Calculated properties

According to DFT-PBEsol, Ga substituting for Al in MoNiCuAl (Pmmm) (25% Ga) has a lattice parameter a of 3.646 angstrom, a b of 3.714 angstrom, a lattice parameter c of 3.794 angstrom, a doped-site bond distance d_avg, averaged over the 12 nearest neighbours of 2.638 angstrom and a ΔV/V (per-atom volumes) of 0.024 %.

According to DFT-PBEsol, delta-AuSn (P63/mmc) has a lattice parameter a of 4.336 angstrom, a lattice parameter c of 5.540 angstrom, a density of 11.62 g/cm3, an avg. NN distance r_NN of 2.816 angstrom and a shortest interatomic distance of 2.770 angstrom. Experimentally, AuSn (P63/mmc) has a = 4.323, c = 5.517 Å (δ) and a density of 11.74 g/cm³ (δ, NiAs type).

According to DFT (LDA), InGa3O6 (R3, no. 146) has a lattice parameter a of 5.090 angstrom, a lattice parameter c of 13.56 angstrom, a density of 6.877 g/cm3, an avg. NN distance r_NN of 1.940 angstrom and a mean separation ⟨d⟩ between gallium and its 6 closest neighbors of 1.997 angstrom.

At the DFT-r2SCAN level, Ga substituting for Si (next to 4 Co) in Co2NiSi6 (P-3m1) (1 in 24) shows a lattice parameter a of 3.767 angstrom, a lattice parameter c of 9.291 angstrom, a doped-site bond distance d_avg, averaged over the 4 nearest neighbours of 2.381 angstrom and a ΔV/V (per-atom volumes) of 0.758 %.

At the PBE+D3(BJ) level, I at the Te position (I_Te) (site 3 of 4) in Nb3VSe4Te4 (P3m1, no. 156) (25% I) shows a lattice parameter a of 3.508 angstrom, a lattice parameter c of 25.48 angstrom, a doped-site bond distance d_avg, averaged over the 3 nearest neighbours of 2.794 angstrom and a ΔV/V (per-atom volumes) of 1.028 %.

At the DFT-PBE level, Al4Hf2C5 (R-3m, no. 166) shows a lattice parameter a of 3.330 angstrom and a lattice parameter c of 40.97 angstrom.

According to DFT-PBE, O substituting for N in Cs3Y3N2 (P-62m) (1 in 6) has a lattice parameter a of 6.969 angstrom, a lattice parameter c of 7.437 angstrom, a doped-site bond distance d_avg, averaged over the 3 nearest neighbours of 2.294 angstrom and a ΔV/V (per-atom volumes) of -1.715 %.

At the DFT-PBE level, TiZrO4 (I-4m2) shows a lattice parameter a of 3.919 angstrom, a lattice parameter c of 10.26 angstrom, a density of 4.278 g/cm3, an avg. NN distance r_NN of 1.999 angstrom and a mean separation ⟨d⟩ between titanium and its 6 closest neighbors of 1.993 angstrom. As measured, TiZrO4 (orthorhombic, Pbcn) has a density of 5.15 g/cm³ (theoretical density from unit cell).

At the DFT-r2SCAN level, Sb at the Si position (Sb_Si) (4-fold site) in HfSi2N4 (Imma, no. 74) (25% Sb) shows a lattice parameter a of 5.724 angstrom, a b of 6.165 angstrom, a lattice parameter c of 8.985 angstrom, a doped-site bond distance d_avg, averaged over the 4 nearest neighbours of 2.120 angstrom and a ΔV/V (per-atom volumes) of 13.47 %.

According to DFT-PBE, AuCu2AsS4 (P-42m, no. 111) has a lattice parameter a of 5.498 angstrom, a lattice parameter c of 5.354 angstrom, a density of 5.410 g/cm3, an avg. NN distance r_NN of 2.335 angstrom and a mean separation ⟨d⟩ between sulfur and its 4 closest neighbors of 2.362 angstrom.

According to DFT-PBE, a two-dimensional crystal of CuTe2Cl has a lattice parameter a of 5.260 angstrom, a b of 8.169 angstrom, an avg. NN distance r_NN of 2.451 angstrom, a thickness between the outermost atoms of 2.765 angstrom and a mean separation ⟨d⟩ between chlorine and its 2 closest neighbors of 2.332 angstrom.

At the DFT-PBE level, Sn at the As position (Sn_As) (site 5 of 5) in Ga3Al3PAs5 (P3m1, no. 156) (20% Sn) shows a lattice parameter a of 4.029 angstrom, a lattice parameter c of 20.57 angstrom, a doped-site bond distance d_avg, averaged over the 4 nearest neighbours of 2.703 angstrom and a ΔV/V (per-atom volumes) of 4.017 %.

At the DFT-r2SCAN level, Li at the Pb position (Li_Pb) (site 2 of 2) in Pb4SnS5 (Immm, no. 71) (25% Li) shows a lattice parameter a of 4.030 angstrom, a b of 5.794 angstrom, a lattice parameter c of 20.68 angstrom, a doped-site bond distance d_avg, averaged over the 6 nearest neighbours of 2.833 angstrom and a ΔV/V (per-atom volumes) of -8.023 %.

At the DFT-PBE level, CuInGeS4 (I-4, no. 82) shows a lattice parameter a of 5.629 angstrom and a lattice parameter c of 10.23 angstrom.

According to DFT-r2SCAN, Ga3As2Sb (P3m1, no. 156) has a lattice parameter a of 4.122 angstrom and a lattice parameter c of 10.10 angstrom.

According to DFT-PBE, WTiO4 (P21/c, no. 14) has a lattice parameter a of 5.612 angstrom, a b of 4.797 angstrom, a lattice parameter c of 5.629 angstrom, a density of 7.353 g/cm3, an avg. NN distance r_NN of 1.989 angstrom and a lattice angle β of the conventional cell of 118.2 deg.